When Ti₂Ag₂Cu₂AlGa [P-4m2, tetragonal] is calculated with TM (remark: doubtful: it includes the strain energy of another functional's geometry), the TiAgCuAl–TiAgCuGa mixing energy (F-43m endmembers as reference) is -2.228 meV per atom.